DFT results

1. gaseous CoCl2(CO)3: PW6B95-D3(BJ)//ωB97X-D3(BJ) energy of the quartet relative to the doublet 18.9 kJ/mol
2. gaseous Rh(OOH)F5: PW6B95-D3(BJ)//ωB97X-D3(BJ) (remark: spin-contaminated; a ground state's spin is unsure; a species has a lower, rearranged form) energy of the quartet relative to the doublet 1.0 kJ/mol